Calculated properties

According to r2SCAN0, AlB2-type TaB2 in P6/mmm has an elastic constant C33 of 511 GPa, an elastic constant C44 of 234 GPa and an elastic constant C66 of 269 GPa.
According to DFT-PBE, BaZnF₄ in Cmc2₁, no. 36 has an elastic constant C33 of 74.3 GPa, an elastic constant C44 of 15.2 GPa and an elastic constant C66 of 25.1 GPa.